Ni9GaGe2 in P4/mmm, No. 123 was studied in r²SCAN, where its modulus of elasticity in shear equals 100 GPa, its elastic modulus (E) equals 259 GPa, its negative ratio of transverse to axial strain equals 0.30, its density equals 9.31 g/cm^3, its hydrostatic bulk modulus equals 211 GPa and its universal elastic anisotropy (A_U) equals 0.29.

Within r²SCAN, Y3Rh2Ge4 in C2/m, No. 12 is found to have a mean ε2 over 800–2500 nm (interband only, no Drude term) of 31.

Cs2Cu3ThF12 in C2 was studied in r²SCAN+U, where its distance to the convex hull equals 48 meV atom⁻¹, its density equals 5.04 g/cm^3 and its SOC-corrected formation energy equals -2.846 eV/atom.

Within r²SCAN, Y2ScPt4Ga3 in P-4m2 is found to have a real part of the dielectric constant at a wavelength of 633 nm of -1.4 and an imaginary part of the dielectric function at 633 nm of 14.

EuGaTeO6 in P312, No. 149 was studied in r²SCAN, where its site-resolved magnetic moment (Eu) equals 5.98 Bohr magnetons.

Tl2VBr2Cl4 in C2/m, No. 12 was studied in r²SCAN+U+rVV10, where its average electron effective mass equals 4.50 m_e.

BaPt5Ge2 in Immm, No. 71 was studied in r²SCAN, where its ħω_p equals 3.79 eV, its √⟨v_F²⟩ equals 5.53 ×10⁵ m/s, its product of resistivity and mean free path equals 20.2 ×10⁻¹⁶ Ω m², its lowest free-carrier plasma energy equals 2.87 eV, its plasma frequency along the direction where it is highest equals 4.61 eV and its product of resistivity and electron mean free path along the most favourable axis equals 14.0 ×10⁻¹⁶ Ω m².

YFe5 in F-43m, No. 216 was studied in r²SCAN, where its avg. Bader vol. (Y) equals 13.7 Å3 and its avg. Bader vol. (Fe) equals 14.6 Å3.